rev-vdW-DF2//r2SCAN+rVV10 predicts that RuO4 adsorbed on a full inhibitor layer of acetic acid (bound by AcOH → C2H3O2* + ½ H2; 7.6 per nm²), less one molecule per cell, on clean Ru(0001) (slab cell with a surface area of 1.57 nm²) (remark: not checked against measurements; its electronic state is in doubt) has a molecular adsorption energy (negative if bound) of -3.53 eV. r2SCAN+rVV10 predicts that HfCl4 adsorbed on a full inhibitor layer of methanethiol (bound by MeSH → CH3S* + ½ H2; 8.1 per nm²), less one molecule per cell, on clean W(110) (slab cell with a surface area of 1.48 nm²) (remark: not checked against measurements; the reference layer relaxed to a lower form) has a molecular adsorption energy (negative if bound) of -0.44 eV. optB88-vdW//r2SCAN+rVV10 gives bis(ethylcyclopentadienyl)ruthenium adsorbed on a full inhibitor layer of trimethoxy(phenyl)silane (bound by SiPh(OMe)3 → SiC8H11O2* + CH3O*; 1.1 per nm²), less one molecule per cell, on bare (100) face of TiN (slab cell with a surface area of 1.78 nm²) (remark: not checked against measurements) a molecular adsorption energy (negative if bound) of -1.36 eV. optB88-vdW//r2SCAN+rVV10 predicts that MoCl5 adsorbed on a full inhibitor layer of CF3C2H4SH (bound by CF3C2H4SH + NH2* → C3H4SF3* + NH3; 3.4 per nm²) on amorphous Si3N4 surface with 4.3 NH2 nm⁻² and 4.3 NH nm⁻² (slab cell with a surface area of 1.16 nm²) (remark: not checked against measurements; one patch of a glass that a learned potential made; the slab has a lower form) has a molecular adsorption energy (negative if bound) of -0.79 eV. rev-vdW-DF2//r2SCAN+rVV10 predicts that ZrCl4 adsorbed on a full inhibitor layer of (dimethylamino)trimethylsilane (bound by SiMe3(NMe2) + H* → SiC3H9* + C2H7N; 2.8 per nm²), less one molecule per cell, on amorphous SiO2 film surface with an areal OH density of 4.1/nm² (slab cell with a surface area of 1.45 nm²) (remark: not checked against measurements; one patch of a glass that a learned potential made; the slab has a lower form) has a molecular adsorption energy (negative if bound) of -0.71 eV. HSE06-D3(BJ)//r2SCAN+rVV10 predicts that Mo(CO)6 adsorbed on a full inhibitor layer of 1,3-dimethylimidazol-2-ylidene (bound by IMe → IMe*; 0.9 per nm²) on amorphous Al2O3 film surface with an areal OH density of 7.2/nm² (slab cell with a surface area of 1.11 nm²) (remark: not checked against measurements; one patch of a glass that a learned potential made; the slab has a lower form) has a molecular adsorption energy (negative if bound) of -0.93 eV. HSE06-D3(BJ)//r2SCAN+rVV10 predicts that H2O adsorbed on a full inhibitor layer of butanethiol (bound by BuSH + OH* → C4H9S* + H2O; 3.1 per nm²) on amorphous Ta2O5 film surface with an areal OH density of 4.7/nm² (slab cell with a surface area of 1.27 nm²) (remark: r2SCAN+rVV10 missed its lab check on layers' densities and losses; one patch of a glass that a learned potential made; the slab has a lower form) has a molecular adsorption energy (negative if bound) of -0.78 eV. optB88-vdW//r2SCAN+rVV10 gives bis(ethylcyclopentadienyl)ruthenium adsorbed on a full inhibitor layer of acetic acid (bound by AcOH + OH* → C2H3O2* + H2O; 6.7 per nm²) on amorphous HfO2 film surface with an areal OH density of 6.7/nm² (slab cell with a surface area of 1.19 nm²) (remark: not checked against measurements; one patch of a glass that a learned potential made) a molecular adsorption energy (negative if bound) of -0.95 eV. r2SCAN+rVV10 predicts that tricarbonyl(2,3-dimethylbutadiene)ruthenium adsorbed on a full inhibitor layer of ethanol (bound by EtOH → C2H5O* + ½ H2; 4.7 per nm²) on clean Cu(111) (slab cell with a surface area of 1.48 nm²) (remark: not checked against measurements) has a molecular adsorption energy (negative if bound) of -0.48 eV. rev-vdW-DF2//r2SCAN+rVV10 predicts that bis(ethylcyclopentadienyl)ruthenium adsorbed on a full inhibitor layer of butylphosphonic acid (bound by BuPO3H2 → PC4H10O3* + ½ H2; 5.9 per nm²), less one molecule per cell, on clean Mo(110) (slab cell with a surface area of 1.54 nm²) (remark: not checked against measurements; the reference layer relaxed to a lower form) has a molecular adsorption energy (negative if bound) of -0.57 eV.